DFT results

InCrGaF₆ [#5], neutral F vacancy (site 3 of 3), simulation box of 27 atoms | DFT-HSE06 | calculated largest energy gap near the Fermi level 2.652 eV | calculated HOMO-LUMO energy gap ΔEHL 2.652 eV | net magnetic moment of the simulation cell (spin only) 11 Bohr magnetons | largest on-site spin moment 3.352 Bohr magnetons
Tl₃CO₃F [#176], In atom occupying a Tl lattice site, 1/12 substitution | DFT-HSE06 | calculated largest energy gap near the Fermi level 2.640 eV | calculated HOMO-LUMO energy gap ΔEHL 2.640 eV